Q: What does LDA give for Li-Ti co-doped wurtzite GaN with 8.33% Li and 16.7% Ti on the cation sites (unstressed, one Ga36Ti8Li4N48 SQS, uniform polarity inversion across the flat-layer hexagonal state) (remark: not checked against measurements)?
A: The switching barrier is 268.1 meV per formula unit, the energy of the reversed state relative to the start, with the dopants left in place is -2.3 meV per formula unit and the spontaneous polarization (half the charge switched along c) is 133.5 μC/cm².